Simulation summary

With PBE, we obtain for CdCuSeSO8 [Cm] a density of 4.300 g/cm³, a mean distance to the nearest neighbour of 1.668 Å, a lattice constant a of 8.182 Å, a lattice constant b of 5.540 Å, a lattice constant c of 7.084 Å and a β of the conventional cell of 93.54 °. With PBEsol, we obtain for the NbMoB4(11-20) surface [P6/mmm] (6.2 Å thick film) a work function of 4.98 eV. Calculations on ordered In0.5Ga0.5S0.5Te0.5 [C2] with PBE yield a hole mass (harmonic mean over directions) of 0.422 m_e. With HSE06@PBE, we obtain for the (11-20) surface of ZnSiN2 [P3m1] (7.7 Å film) an electron affinity of 3.75 eV. Calculations on Ni substituting for Pt (next to 2 Li and 10 Pt) in LiPt7 [Fm-3m] (1 in 28) with vdW-DF-C09 (remark: doubtful: it includes the strain energy of another functional's geometry) yield a substitution energy of 0.25 eV. With PBE, we obtain for neutral interstitial oxygen in ordered In0.5Al0.5P0.5As0.5 [R3m] (28-atom cell, μi = μi(pure element)) (remark: doubtful) a formation energy of -2.54 eV. With r2SCAN+D3(BJ)-ATM, we obtain for an atomically thin sheet of ordered TiCl1.5Br1.5 [R3] (2-layer) (remark: doubtful: the run may have ended in a false, metastable or unconverged electronic or spin state) a calculated band gap of 0.00 eV. With r2SCAN, we obtain for the (100) surface of TlGaSe2 [I4/mcm] (3.9 Å film) an electron affinity of 4.46 eV.